Simulation summary

a-InGaZnO$_{4}$ model prepared by cooling at 270 K/ps, O atom (bonded to 2 Ga and 1 Zn; 3.08 Å from the defect) at an O vacancy holding two H (charge 0; as two H on metals; the missing O was bonded to 3 Zn; nearest metals Zn at 1.6 Å, Zn at 2.1 Å, Zn at 2.3 Å, Zn at 3.1 Å and In at 3.7 Å) | HSE06 on r2SCAN geometries (remark: such values missed their lab check; a learned potential made the glass) | electric quadrupole coupling constant C_Q of the O-17 nucleus 4.64 MHz
amorphous mixed oxide of indium, gallium and zinc in the atomic proportions 4:2:3, O atom (bonded to 1 In, 1 Ga and 2 Zn; 2.89 Å from the defect) at an O vacancy holding two H (charge +2; as one H on metal and a hydroxyl; the missing O was bonded to 4 In; nearest metals In at 2.1 Å, In at 2.3 Å, In at 2.6 Å, In at 2.6 Å and In at 3.3 Å) | HSE06 on r2SCAN geometries (remark: such values missed their lab check; a learned potential made the glass) | electric quadrupole coupling constant C_Q of the O-17 nucleus -2.58 MHz
amorphous ternary oxide containing indium and gallium in a mole ratio of 1 to 5, O atom (bonded to 3 Ga; 3.76 Å from the defect) at interstitial H (charge -1; as a hydroxyl; nearest metals Ga at 2.4 Å, Ga at 2.7 Å, In at 2.7 Å, Ga at 2.9 Å and Ga at 3.6 Å) | LAK on r2SCAN geometries (remark: such values missed their lab check; a learned potential made the glass; metals trap two of the electrons, and in HSE06 such forms are almost never as stable as charge +1; includes a lasting rearrangement of the glass) | electric quadrupole coupling constant C_Q of the O-17 nucleus 4.61 MHz
amorphous In-Ga-Zn oxide (In:Ga:Zn = 1:3:6), O atom (bonded to 1 Ga and 3 Zn; 2.74 Å from the defect) at an O vacancy holding one H (charge -1; as H on metal; the missing O was bonded to 1 Ga and 2 Zn; nearest metals Ga at 1.5 Å, Zn at 1.7 Å, Zn at 1.8 Å, Zn at 2.7 Å and Ga at 3.3 Å) | LAK on r2SCAN geometries (remark: such values missed their lab check; a learned potential made the glass; metals trap two of the electrons, and in HSE06 such forms are almost never as stable as charge +1) | electric quadrupole coupling constant C_Q of the O-17 nucleus 2.13 MHz